Simulation summary

According to RPBE//rev-vdW-DF2, Ni(dmap)2 adsorbed on Al/Ni-terminated NiAl(110) precovered with 2.4 CH3 per nm² (1.64 nm² cell, dmap: 1-dimethylamino-2-propoxide) (remark: the same calculation in rev-vdW-DF2 missed its lab check on clean surfaces) has a surface binding energy of the adsorbate, E_b (negative if bound) of 0.17 eV and a shift in adsorption energy vs. the clean surface (positive if weaker) of 0.46 eV.

At the RPBE//rev-vdW-DF2 level, Cu(hfac)(cod) adsorbed on Al-terminated θ-CuAl2(001) precovered with 1.6 CH3CH(CH2)CH3 per nm² (1.83 nm² cell, cod: 1,5-cyclooctadiene, hfac: hexafluoroacetylacetonate) (remark: the same calculation in rev-vdW-DF2 missed its lab check on clean surfaces; the surface itself rearranges; an adsorbed state may be short-lived; it may split as it lands; the layer has a lower arrangement that the search missed) shows a surface binding energy of the adsorbate, E_b (negative if bound) of -0.29 eV.